| Formula | Case | Method | Overall classical barrier height (ZPE excluded) [eV] |
|---|---|---|---|
| carbon outdiffusion at the rhodium (110) surface | 1.6 C/nm², most stable site at 2.15–4.3 Å depth → most stable site at depth ≤ 2.15 Å | r2SCAN+rVV10 on rescaled rev-vdW-DF2 geometries | 1.58 |